ordered Ba0.5Sr0.5FeC3 (space group No. 225), on the lattice of BaSrFe2O6 / PBEsol+SOC / near-Fermi-level density of states (DOS, window half-width ≈ 0.2 eV) 0.896 states/eV per atom / largest atomic spin magnetic moment 0.800 μB / max. abs. orbital moment on a single atom 0.003 μB
Fe5Ga (space group C2/m), +2.4% uniaxial strain along [010], other dimensions held / LDA / near-Fermi-level density of states (DOS, window half-width ≈ 0.2 eV) 0.619 states/eV per atom / electron spin polarization in an energy window around E_F -1.85 % / largest atomic spin magnetic moment 2.339 μB
BaNbRhAs2 (space group I-4m2) / rSCAN / near-Fermi-level density of states (DOS, window half-width ≈ 0.2 eV) 0.752 states/eV per atom
Pd3Cu (space group No. 194) / r2SCAN+rVV10 / near-Fermi-level density of states (DOS, window half-width ≈ 0.2 eV) 1.056 states/eV per atom